Task: estimate the rev-vdW-DF2 result for the reaction N2H4* → 2 NH2* on Ir(111) precovered with 1.9 hfac per nm² (1.61 nm² cell, hfac: hexafluoroacetylacetonate) (remark: the barrier may be too low, as DFT didn't follow the whole path).
Answer: N-N distance in the transition state (breaking bond) 2.14 Å, magnitude of the transition state's imaginary frequency (rigid slab) 160 cm-1, net Bader charge on the adsorbate in the transition state 0.02 e and zero-point correction to the forward barrier -0.15 eV